Task: estimate the HSE06 result for Mo2Cr3Fe (space group #166) (under uniaxial strain of +3% in the [11-20] direction, other dimensions fixed) (remark: without LO-TO splitting).
Answer: highest optical phonon frequency at Γ 339 cm^-1

Task: estimate the MACE-MPA-0 (machine-learned potential) result for ScIn2AlO6 (space group #12).
Answer: heat of formation -2.47 eV/atom

Q: What does LAK give for ordered K0.5Na0.5MgBi (space group #99)?
A: The volume is 32.5 Å³ per atom.

Task: estimate the PBEsol result for Mg3Hf2TiIr3Ga3 (space group #44) (remark: doubtful).
Answer: static dielectric constant 35.7